When Ce on Zr's site in ZrO2 (P42/nmc) is calculated with HSE06 (remark: a further charge may be stable; not checked against measurements), the highest stable charge is 0.00 e.
When a Bi substitutional on Y in YAl<sub>3</sub>N<sub>4</sub> (#8) (ordered alloy) is calculated with DD-RSH-CAM, the highest stable charge is 2 e and the lowest stable charge is -1 e.
We ran HSE06 on a Mg interstitial defect in zinc-blende CdTe (#216) (remark: a further charge may be stable; a lower state may be missing; this method missed its lab check) and found that its highest stable charge is 2 e and its lowest stable charge is 0.00 e.
We ran r2SCAN+rVV10 with HSE06 band edges on a Mn interstitial defect in ordered InAs<sub>0.25</sub>P<sub>0.75</sub> (#215) (ordered alloy) (remark: a lower state may be missing; a further charge may be stable) and found that its highest stable charge is 2 e and its lowest stable charge is 1 e.
We ran HSE06 on an O atom at an interstitial site inside a suspended 2H-MoTe<sub>2</sub> monolayer (remark: a charge is only barely stable) and found that its highest stable charge is 0.00 e and its lowest stable charge is -1 e.
When an Au interstitial defect in rhombohedral Sb<sub>2</sub>Te<sub>3</sub> (#166) is calculated with HSE06 (remark: a lower state may be missing; this method missed its lab check), the highest stable charge is 1 e and the lowest stable charge is -1 e.
When Li on B's site in BN (F-43m) is calculated with HSE06, the highest stable charge is 1 e and the lowest stable charge is -2 e.
We ran HSE06 on a Rh substitutional on Ga in zinc-blende GaP and found that its highest stable charge is 1 e and its lowest stable charge is -2 e.
When a Zn substitutional on Al in ordered Ga<sub>0.25</sub>Al<sub>0.75</sub>P (#215) (ordered alloy) is calculated with r2SCAN with HSE06 band edges (remark: a further charge may be stable; this method missed its lab check), the highest stable charge is 0.00 e and the lowest stable charge is -1 e.
When Be on Mg's site in MgZnO2 (Pmc21) (an ordered alloy) is calculated with r2SCAN with HSE06 band edges, the highest stable charge is 1 e and the lowest stable charge is 0.00 e.
When a Ge substitutional on In in ordered In<sub>0.25</sub>Al<sub>0.75</sub>As (#215) (ordered alloy) is calculated with DD-RSH-CAM (remark: a lower state may be missing; a further charge may be stable; this method missed its lab check), the highest stable charge is 1 e.
We ran HSE06 on a Li interstitial defect in ordered Ga<sub>0.125</sub>Al<sub>0.875</sub>N (#8) (ordered alloy) (remark: a lower state may be missing; this method missed its lab check) and found that its highest stable charge is 1 e and its lowest stable charge is 0.00 e.
We ran r2SCAN with HSE06 band edges on a Co interstitial defect in cubic Dy<sub>2</sub>O<sub>3</sub> (remark: a lower state may be missing; a charge may not be stable; the carriers may be the host's own; a further charge may be stable) and found that its highest stable charge is 4 e.
We ran r2SCAN with HSE06 band edges on Zn on Al's site in Al8SbAs7 (F-43m) (an ordered alloy, on the 16e site with 3 As + 1 Sb neighbours at a mean 2.49 Å) (remark: a further charge may be stable; this method missed its lab check) and found that its highest stable charge is 0.00 e and its lowest stable charge is -1 e.
When a Pd interstitial defect in ordered ZnSe<sub>0.25</sub>S<sub>0.75</sub> (#215) (ordered alloy) is calculated with HSE06 (remark: a lower state may be missing; a charge may not be stable; this method missed its lab check), the highest stable charge is 2 e.
When an I substitutional on Se in ordered Mg<sub>0.25</sub>Zn<sub>0.75</sub>Se (#215) (ordered alloy) is calculated with DD-RSH-CAM (remark: this method missed its lab check), the highest stable charge is 1 e and the lowest stable charge is 0.00 e.
We ran DD-RSH-CAM on an As interstitial defect in hafnon (HfSiO<sub>4</sub>) (remark: a lower state may be missing; a further charge may be stable; this method missed its lab check) and found that its highest stable charge is 5 e.
When a Nb substitutional on Si in Si<sub>2</sub>CN<sub>4</sub> (#41) is calculated with r2SCAN with HSE06 band edges (remark: a further charge may be stable; this method missed its lab check), the highest stable charge is 1 e.
When interstitial Fe in GaAlSb2 (P-4m2) (an ordered alloy) is calculated with DD-RSH-CAM (remark: a lower state may be missing; a further charge may be stable; this method missed its lab check), the highest stable charge is 2 e and the lowest stable charge is 0.00 e.
When a Ge substitutional on Mg in ordered Mg<sub>0.75</sub>Cd<sub>0.25</sub>Te (#215) (ordered alloy) is calculated with DD-RSH-CAM (remark: a further charge may be stable), the highest stable charge is 2 e and the lowest stable charge is -1 e.
When a Si substitutional on Al in ordered In<sub>0.5</sub>Al<sub>0.5</sub>P (#115) is calculated with HSE06 (remark: a further charge may be stable; this method missed its lab check), the highest stable charge is 1 e and the lowest stable charge is 0.00 e.
When W on Ge's site in Ge4Se3S (P-1) (an ordered alloy, on the 2i site with 1 S + 2 Se neighbours at a mean 2.53 Å) is calculated with HSE06, the highest stable charge is 1 e.
When a Nb substitutional on Al in rhombohedral perovskite LaAlO<sub>3</sub> is calculated with r2SCAN with HSE06 band edges (remark: a further charge may be stable), the highest stable charge is 2 e and the lowest stable charge is -1 e.
When Ir on B's site in Al7BN8 (Cm) (an ordered alloy) is calculated with DD-RSH-CAM, the highest stable charge is 2 e.